Simulation summary

r2SCAN+U+rVV10 run on RbFeBr3 (C2/c) finished: largest sphere-integrated spin magnetisation = 3.61 μ_B, altermagnetic stabilisation energy, min E_other − min EAM = -1.0 meV per magnetic atom; vs experimental value: RbFeBr3 (P63cm): ordered moment = 2.2 μB (powder, for Fe, 1.7 K, triangular model, all Fe moments equal; collinear model fits equally well, neutron diffraction)
r2SCAN run on Fe2As3S (Pm) finished: elastic stiffness constant C46 = -2.4 GPa
r2SCAN run on Sc3Au4Zn (P4/mmm) finished: D(EF) = 0.46 per eV per atom
r2SCAN+U+rVV10 run on Cs2TiI5 (I4mm) finished: VB1–VB2 splitting in the spin channel of the VBM = 0.43 eV
r2SCAN+rVV10 run on Ra2MgAs2 (Ibam) finished: splitting of the top two valence bands = 0.15 eV
r2SCAN run on Ru2TaIn (P4/mmm) finished: ε2 at 3 eV excluding the intraband (Drude) term = 26, ε2 at 5 eV excluding the intraband (Drude) term = 10
r2SCAN run on Y2Ru5ZnB2 (P4/mbm) finished: L* value = 76, a* value = 6, b* = 9, chroma C* = 10
r2SCAN run on K2TlScF6 (R-3) finished: electron effective mass for density of states calculations = 1.4 m0, 300 K effective density of conduction-band states NC = 4.3e+19 cm^-3, ΔE to next CB = 0.95 eV, hole effective mass = 2.4 m0, hole density-of-states effective mass = 5.1 m0, valence band effective density of states Nv at 300 K = 2.9e+20 cm^-3
r2SCAN run on La2Pd4AgP3 (P-4m2) finished: La 5d orbital occupancy per atom = 2.1, band center ε_5d − EF of occupied La states = -2.83 eV, La 4f orbital occupancy per atom = 0.2, band center ε_4f − EF of occupied La states = -2.16 eV, Pd 4d orbital occupancy per atom = 9.2, band center ε_4d − EF of occupied Pd states = -3.51 eV
r2SCAN run on Cr2RuN (R3m) finished: modulus of elasticity in shear = 140 GPa, Young's modulus of elasticity = 344 GPa, Poisson ratio = 0.23, density ρ = 8.33 g/cm³, modulus of hydrostatic compression = 212 GPa, elastic anisotropy index Aᵁ = 0.12
r2SCAN run on Ca2Mg3Ag2 (C2/m) finished: Ca 3d contribution to N(EF) in states per eV per Ca atom = 0.52, Ag 4d contribution to N(EF) in states per eV per Ag atom = 0.022
r2SCAN+rVV10 run on CsNa3Tl2I6 (C2/m) finished: centre of gravity of the occupied I 5p states with respect to the top of the valence band = -1.36 eV
r2SCAN run on Pd5AlSb (P4/mmm) finished: ⟨V_Bader⟩(Pd) = 18.0 Å3, ⟨V_Bader⟩(Al) = 5.6 Å3, ⟨V_Bader⟩(Sb) = 17.3 Å3
r2SCAN run on ScTiIr2 (P4/mmm) finished: N(EF) including spin-orbit coupling = 0.49 per eV per atom, cohesive energy with SOC = 6.37 eV/atom
HSE06 run on Cs2KPuO5 (Immm) finished: calculated bandgap = 3.1 eV
r2SCAN+rVV10 run on ZrS2I2 (P-1) finished: modulus of elasticity in shear = 10.2 GPa, Young's modulus of elasticity = 25.9 GPa, Poisson ratio = 0.27, density ρ = 4.40 g/cm³, modulus of hydrostatic compression = 16.1 GPa, elastic anisotropy index Aᵁ = 3.7
r2SCAN+rVV10 run on Sr5Mg2Sb5F (Cmcm) finished: D(EF) = 0.043 per eV per atom
r2SCAN+U run on MnRhO4 (I41md) finished: reflectance at a wavelength of 450 nm = 29 %, reflectance at a wavelength of 550 nm = 32 %, reflectance at a wavelength of 633 nm = 33 %, reflectance at a wavelength of 650 nm = 33 %
r2SCAN+U run on PbFeMo2O8 (C2/m) finished: convex hull distance ΔE_hull = 62 meV/atom, density ρ = 4.99 g/cm³, formation energy per atom including spin-orbit coupling = -1.778 eV/atom
r2SCAN run on CaNb4O8 (Cm) finished: elastic stiffness constant C46 = -14.6 GPa
r2SCAN run on RhAu2Ga8 (C2/m) finished: N(EF) including spin-orbit coupling = 0.32 per eV per atom
r2SCAN run on Ti3Ni2Rh (P2/m) finished: reflectance at a wavelength of 450 nm = 50 %, reflectance at a wavelength of 550 nm = 46 %, reflectance at a wavelength of 633 nm = 51 %, reflectance at a wavelength of 650 nm = 52 %
r2SCAN run on Sc3Pt2Zn9 (Immm) finished: D(EF) = 0.43 per eV per atom
r2SCAN+SOC run on Ag3Cl2F (Cmc21) finished: valence-band spin splitting = 17 meV, spin splitting ΔCB = 0.00 meV